Crystal & Symmetry & Case & Functional & Remark & Result \\
\hline
InGaZnO$_{4}$ (amorphous, low density, 5.53 g/cm³) & - & O atom (bonded to 1 In, 1 Ga and 1 Zn; 2.13 Å from the defect) at interstitial H (charge +1; as a hydroxyl; nearest metals Ga at 2.4 Å, Ga at 2.6 Å, Zn at 2.6 Å, Zn at 2.9 Å and Ga at 3.0 Å) & LAK on r²SCAN geometries & such values missed their lab check; a learned potential made the glass; the sign means little, as η is near 1 & electric quadrupole coupling constant C_Q of the O-17 nucleus -1.87 MHz \\
Ru(0001) (clean surface) & - & reaction HfI4 → HfI3* + I* at a full inhibitor layer of aniline (bound by aniline → C6H6N* + ½ H2; 1.9 per nm²), cell footprint 1.57 nm² & optB88-vdW//r²SCAN+rVV10 & not checked against measurements; an unconfirmed saddle; the inhibitors move aside, over an unknown barrier & ΔE‡ relative to the separated reactants -3.63 eV; ΔE$_{TS}$, inhibited minus uninhibited surface, each at its best site 1.00 eV \\
amorphous MoO$_{3}$ slab with a surface OH density of 4.1 per nm², modeling the native oxide on molybdenum & - & HfCl4 adsorbed on a full inhibitor layer of acetic acid (bound by AcOH + OH* → C2H3O2* + H2O; 4.1 per nm²), 1.46 nm² supercell, gas pressure 10 Pa & transition-state theory on optB88-vdW//r²SCAN+rVV10 & not checked against measurements; a structure isn't fully relaxed; one patch of a glass that a learned potential made; the reference layer relaxed to a lower form; with estimated vibrations & common logarithm of the fraction of sites occupied by the intact molecule at equilibrium at 250 °C, disregarding reactions -1.7 \\
gas-phase dissociative electron attachment e⁻ + AlH(NEt2) → Al(NEt2) + H⁻ & - & - & PBE0-D3(BJ)//ωB97X-D3(BJ) & not checked against measurements & reaction threshold energy from thermochemistry at 0 K 1.21 eV \\
α-quartz SiO2 & P3221 & Zr on Si's site, net spin 0 μB at charge 0 and 1 μB at charge -1 & r2SCAN & the same atoms are lower as another defect; from an extrapolated curve; such barriers missed their lab check, and real ones can be far lower & height of the crossing point above the initial-state minimum in the configuration coordinate diagram, electron capture at q = 0 0.37 eV; ΔE$_{b}$ for e⁻ capture (Marcus), initial charge state 0 0.36 eV \\
CsCl-type NiAl & - & W$_{\mathrm{Ni}}$ center & r2SCAN & not checked against measurements & diagonal component of the isotropic elastic dipole tensor, P$_{11}$ = P$_{22}$ = P$_{33}$ (positive for lattice expansion) 9.7 eV \\
gaseous SiMe2(OiPr) & - & name: isopropoxodimethylsilicon & ωB97M-V//ωB97X-D3(BJ) & not checked against measurements & VIE 6.93 eV; adiabatic ionization energy 5.68 eV; vertical EA 0.36 eV; adiabatic electron affinity 1.07 eV; anion vertical detachment energy 1.68 eV \\
the reaction SiHBr2* → SiHBr* + Br* on Si-terminated TiSi(210) (axes b < c < a) & - & - & RPBE//rev-vdW-DF2 & not checked against measurements & reaction energy with each species adsorbed separately -0.07 eV \\
gaseous Pd(CO)3 & - & name: tricarbonylpalladium & ωB97M-V without VV10//ωB97X-D3(BJ) & not checked against measurements & mean static electronic polarisability 11.5 Å³ \\
monoclinic HfO$_{2}$(001) film with Ti$_{3}$AlC(001) top and bottom electrodes & - & O atom (bonded to 2 Hf at 2.02 to 2.04 Å and 1 La at 2.45 Å; bonded to the added La; 4.9 Å into the monoclinic HfO2(001) from the electrode's outer plane) at La on Hf's site (2.8 Å into the monoclinic HfO2(001) from the electrode's outer plane) in a stack & r2SCAN & one small model of the interface; the stack's own moments are left out & ground-state Bader charge of O -1.33 e; occupancy gain of the atom carrying the core hole (states within about ±1 eV of E$_{F}$) 0.00 \\
gas-phase dissociative ionization e⁻ + InMe2(NH2) → InMe(NH2)⁺ + CH3 + 2 e⁻ & - & - & B2GP-PLYP-D3(BJ)//ωB97X-D3(BJ) & not checked against measurements & reaction threshold energy from thermochemistry at 0 K 8.87 eV \\
bare Ir(111) slab & - & N atom (bonded to H and 2 C, and to Ir of the surface) of intact adsorbed HNMe2, adsorbed at an areal density of 0.98/nm² & RPBE ΔSCF on r²SCAN+rVV10 geometries & not checked against measurements & core-level N 1s binding-energy shift (relative to N bonded to H and 2 C in gaseous HNMe2, after adding the adsorbate-free surface's work function) 0.48 eV \\
gaseous HfCp2Cl2⁺ & - & doublet, cation of: dichlorobis(cyclopentadienyl)hafnium & ωB97X-D3(BJ) & - & zero-point vibrational energy 4.682 eV \\
interstitial H atom in the vicinity of the a-HfO$_{2}$/a-InGa$_{3}$Zn$_{2}$O$_{8}$ interface & - & 0.9 Å into the amorphous InGa3Zn2O8 from interface 1, bonded to 1 O at charge +1, bonded to 1 O at charge -1, Fermi level at the VBM of amorphous InGa3Zn2O8, against H2 molecules & HSE06 & one site in one model; includes a wider rearrangement of the stack; the H stays a proton, with its electrons on the stack's own atoms; not checked against measurements & E^f (q = 0) 1.50 eV; E^f (q = -1) 4.29 eV \\
4H-SiC & P63mc & Ga on C's site, on the 2b site with 4 Si neighbours at a mean 1.88 Å & r2SCAN & may be far off, from a poor partition & Bader charge of the Ga atom in charge state +3 -0.30 e; Bader charge of the Ga atom in charge state 0 -0.71 e; Bader charge of the Ga atom in charge state -1 -0.75 e \\
reaction SbCl$_{3}$(OH$_{2}$)(g) → SbCl$_{3}$(g) + H$_{2}$O(g) & - & - & B2GP-PLYP-D3(BJ)//ωB97X-D3(BJ) & not checked against measurements & bond dissociation energy at 0 K 0.29 eV \\
Si(100)-(2×1):H with one H per dimer atom & - & reaction Hacac → C5H8O2* (in which the surface's Si-Si bond parts; Hacac = acetylacetone (enol)), cell footprint 1.18 nm² & r²SCAN+rVV10 & not checked against measurements & reaction energy to the adsorbed products, relative to the separated reactants -0.69 eV \\
amorphous mixed oxide of indium, gallium and zinc in the atomic proportions 3:1:2 & - & In atom (bonded to 5 O; 2.41 Å from the defect) at an O vacancy (charge +2; the missing O was bonded to 1 In, 1 Ga and 2 Zn; nearest metals Ga at 1.9 Å, In at 2.4 Å, Zn at 2.4 Å, Zn at 2.9 Å and Zn at 3.0 Å) & r2SCAN & such values missed their lab check, which had only other elements; a learned potential made the glass; includes a lasting rearrangement of the glass & ¹¹⁵In nuclear quadrupole coupling constant (C_Q) -280 MHz; quadrupolar asymmetry 0.88 \\
β-Ga$_{2}$O$_{3}$ & - & In$_{\mathrm{Ga}}$ center, 4i site, CN = 6 (O), mean d = 2.00 Å & r²SCAN with HSE06 band edges & - & sole stable charge state 0.00 e \\
adsorbate-free CoSi$_{2}$(111) cut to expose an intact Si-Co-Si sandwich layer & - & intact adsorbed iPrOH, adsorbed at an areal density of 0.91/nm² & r²SCAN on r²SCAN+rVV10 geometries & - & work function (WF) of the surface with the adsorbed species 3.99 eV \\
SiO2 on the polar faces of 4H-SiC & - & O atom (bonded to 2 Si at 1.65 to 1.66 Å with an angle of 121°; 2.8 Å from the defect's centre; 1.0 Å into the amorphous SiO2 from the interface at the Si face (0001) of 4H-SiC) at an O dangling bond (backed by one Si) with F in place of the O (charge 0; 3.3 Å into the amorphous SiO2 from the interface at the Si face (0001) of 4H-SiC) in a stack & r²SCAN ΔSCF on HSE06 geometries & atoms' shifts narrowly missed their lab check; one small model of the interface & O 1s core-level shift relative to the same atom in the defect-free structure -0.37 eV \\
HfZrO$_{4}$ & P2$_{1}$ & As$_{\mathrm{i}}$ center, alloy with an ordered atomic arrangement & G₀W₀@r²SCAN + r²SCAN relaxation energies & a lower state may be missing; the guest may have taken a host atom's site; the host's gap may be too narrow; not converged with the cell's size; not checked against measurements & transition level (-/3-) above E$_{v}$ 3.91 eV \\
zincite (ZnO) & - & H$_{\mathrm{i}}$–V$_{\mathrm{Zn}}$ complex, charge -1, atom: O with 3 Zn at 1.90 Å, 2.1 Å from the defect & r²SCAN ΔSCF & such values missed their lab check & ΔE$_{B}$(O 1s) relative to the perfect crystal -1.40 eV; initial-state contribution to the O 1s core-level shift relative to the perfect crystal -1.41 eV; ΔE$_{B}$(O 1s) due to final-state effects (vs. the pristine host) 0.01 eV \\
Cl at the Cu Σ3 (112)[1$\bar{1}$0] symmetric tilt GB (fcc) & - & segregation site: most open Cu, boundary area per solute atom = 0.63 nm² & r2SCAN & this method missed its lab check & energy of the segregated solute minus that of the solute on a substitutional site in bulk Cu -0.49 eV \\
dissociation of adsorbed SiHCl into SiCl* and H* on Si-terminated t-WSi$_{2}$(112) (tetragonal) & - & - & rev-vdW-DF2 & not checked against measurements & reaction energy with each species adsorbed separately -0.16 eV \\
a-Si$_{3}$N$_{4}$ surface bearing 4.3 NH$_{2}$ groups and 4.3 NH groups per nm² & - & reaction [C5H9O2]* + Ru(EtCp)2 → EtCp* + [C5H9O2]Ru(EtCp) (Ru(EtCp)2 = bis(ethylcyclopentadienyl)ruthenium) at a full inhibitor layer of pivalic acid (bound by tBuCOOH + NH2* → C5H9O2* + NH3; 3.4 per nm²), less one molecule per cell,, 1.16 nm² supercell, gas pressure 10 Pa & transition-state theory on ωB97M-V//r²SCAN+rVV10 & not checked against measurements; from a constrained structure, not a true saddle; its edge-sharing tetrahedra may be unusually reactive; one patch of a glass that a learned potential made; the final products' energy is unknown; the slab has a lower form; with estimated vibrations & log10 of net reaction events per site per second at 150 °C, disregarding competing reactions -66.3; log10 of net reaction events per site per second at 250 °C, disregarding competing reactions -53.9; log10 of net reaction events per site per second at 350 °C, disregarding competing reactions -45.5 \\
gaseous SbI2 & - & name: antimony diiodide & ωB97M-V//ωB97X-D3(BJ) & not checked against measurements; probably a little low, as the bonds to iodine come out too short & vertical EA 1.94 eV \\
an O vacancy in amorphous In-Ga oxide (In:Ga = 3:1) & - & mean over 7 sites with 3 In + 1 Ga around the O site, Fermi level at the conduction band minimum, against ½O2 & HSE06 & a learned potential made the glass; not checked against measurements; some of its traps are shallow in r2SCAN, and may ionise in a larger cell & defect formation energy E^f[X^q] for q = 0 3.64 eV \\
amorphous In-Ga-Zn oxide (In:Ga:Zn = 4:1:1) & - & O atom (bonded to 4 In; 2.74 Å from the defect) at an O vacancy holding one H (charge -1; as H on metal; the missing O was bonded to 2 In and 1 Ga; nearest metals In at 1.7 Å, In at 1.8 Å, In at 2.1 Å, In at 3.0 Å and In at 3.6 Å) & LAK on r²SCAN geometries & such values missed their lab check; a learned potential made the glass; it may ionize in a larger cell; metals trap two of the electrons, and in HSE06 such forms are almost never as stable as charge +1 & electric quadrupole coupling constant C_Q of the O-17 nucleus 3.03 MHz \\
tetragonal MoSi$_{2}$ & - & - & PBEsol + Boltzmann transport & the same calculation in r2SCAN missed its lab check & ρ$_{ph}$ along the a axis at 295 K 17.6 μΩ-cm; phonon-limited electrical resistivity along c at 295 K 12.1 μΩ-cm; direction-averaged phonon-limited resistivity at 295 K 15.3 μΩ-cm \\
gas-phase dissociative electron attachment e⁻ + La(iPrCp)3 → La(iPrCp)2 + iPrCp⁻ & - & - & PBE0-D3(BJ)//ωB97X-D3(BJ) & not checked against measurements & reaction threshold energy from thermochemistry at 0 K 2.48 eV \\
an isolated pair of neutral Ga and As atoms & - & lowest electronic state found, relative to the separate atoms & scalar-relativistic LDA & not checked against measurements & energy relative to the separated atoms at R = 2 Å -2.032 eV; energy relative to the separated atoms at R = 2.2 Å -2.639 eV \\